Formula & Space group & System & Functional & Result \\
\hline
ThRh2Ge2 & I4/mmm & (104) surface & r2SCAN & surface energy 1.21 J/m2 \\
HfTe₄ & P2₁/m & - & r2SCAN+rVV10 & energy above competing phases 29 meV/atom \\
Cu₆Te₃S & P222 & - & r2SCAN+rVV10 & formation energy -0.05 eV/atom \\
LaNbO4 & I41/a & (001) surface & r2SCAN & surface energy 0.80 J/m2 \\
Ag8Ta7PoF48 & Cmmm & - & r2SCAN & volume 14.7 Å³/atom \\
MnCoP & Pnma & (210) facet & r2SCAN & work function 4.52 eV \\
MnCrHfO₇ & P3̄ & - & r2SCAN & largest atomic moment 2.50 μB; magnetisation 0.00 T; lead of parallel spins over the best other order -1 meV per magnetic atom \\
Ni₂Te₃O₈ & C2/c & - & r2SCAN+U & formation energy -1.23 eV/atom \\